Calculated properties

According to DFT (r2SCAN), CuGe$_2$O$_8$Y$_2$ (Cm) has an energy above hull of 9 meV/atom, a cohesive energy of 5.80 eV/atom and a density of 5.52 g/cm³. According to DFT (r2SCAN), La2Ir4GaP3 (P-4m2) has a mean Bader charge (La) of 1.60 e, a mean Bader charge (Ir) of -0.73 e, a mean Bader charge (Ga) of 0.55 e and a mean Bader charge (P) of -0.27 e. At the r²SCAN+rVV10 level, C15H14F3N3O3 (P-1) shows an energy of formation of -0.29 eV per atom. At the DFT (r2SCAN) level, Al$_4$Cu$_2$Zr (P2$_1$/m) shows an interband ε2 (0.5 eV) of 50, an interband ε2 (0.75 eV) of 42, an interband ε2 (1 eV) of 36, an interband ε2 (1.25 eV) of 34, an interband ε2 (1.5 eV) of 30 and an interband ε2 (2 eV) of 26.